formula & symmetry & case & functional & remark & result \\
\hline
Ru3Rh3Co & R3m, rhombohedral & - & r2SCAN meta-GGA & - & density of states within about 0.2 eV of the Fermi energy 1.090 states/eV per atom; DOS spin polarization near EF -8.90 %; maximum local spin moment 2.161 μ_B \\
V6Au(10-10) & R-3, rhombohedral & 16.1 Å film & PET-OMAD-S (machine-learned potential) & - & surface energy per unit area 2.29 J/m2 \\
Pt3In8Ga(111) & Pm-3m, cubic & 7.4 Å film & r2SCAN meta-GGA & - & surface energy per unit area 0.74 J/m2 \\
Ba2As & - & slab model of the (100) surface, about 10 Å thick, with La for the outermost Ba & DFT-LDA & - & WF 2.40 eV \\
NbW4CrN6 & P-6m2 & neutral N vacancy (next to 6 W), 48-atom cell & GGA-PBEsol & not the ground state; doubtful: the cells may be in different spin or electronic states, so their differences needn't come from the stated change & density of states within about 0.4 eV of the Fermi energy 0.497 states/eV per atom; DOS spin polarization near EF 10.12 %; cell spin magnetic moment 2.983 μ_B; maximum local spin moment 1.671 μ_B \\
YSc2Pd4Zn(11-20) & R-3m, rhombohedral & 9.1 Å film & r²SCAN+SOC & - & WF 3.55 eV \\
TiMoC2 & R3m, rhombohedral & point defect Si_{C} (site 2 of 2), 7.14% Si & HSE06 hybrid DFT & - & density of states within about 0.4 eV of the Fermi energy 0.074 states/eV per atom \\
NbSiC2 & Pmn21 & (100) surface, 9.5 Å film & rev-vdW-DF2 & - & density of states within about 0.2 eV of the Fermi energy 0.324 states/eV per atom \\
MgCuAs & P3m1, trigonal & neutral point defect v_{As} (next to 6 Cu and 1 Mg), 54-atom cell & HSE12s & doubtful: the average over energy may be far from the value at the Fermi level itself, and can even change the other way & density of states within about 0.4 eV of the Fermi energy 0.094 states/eV per atom \\
PbCdSn2Te4(010) & C2/m, monoclinic & 8.8 Å film & GGA-PBEsol & - & CBM depth below vacuum 4.17 eV \\
MgY2Ga2 & P4/mbm, tetragonal & - & HISS+SOC & - & density of states within about 0.2 eV of the Fermi energy 0.491 states/eV per atom \\
Bi2Sb3GaTe9 & Cm, monoclinic & - & N12 & doubtful: it includes the strain energy of another functional's geometry & ΔHf -0.15 eV/atom \\